Calculated properties

A surface Mo atom (bonded to 10 Mo, and to Co of the adsorbate; 0.1 Å above the adsorbate-free surface's top heavy atom) beside intact adsorbed CoCp2 on pristine Mo(110) (coverage 0.89 per nm²) was studied in r2SCAN on r2SCAN+rVV10 geometries (remark: partly dissociated, with a bond stretched by over 18%), where its ground-state Bader charge of Mo equals 0.17 e and its Bader charge on Mo in the core-hole state, including the charge of the hole equals -0.29 e.